delafossite CuInO2 (space group R-3m), +3.38% shear strain between [0001] and [11-20]; r2SCAN (remark: doubtful); hole eff. mass (directional harmonic avg.) 3.123 m_0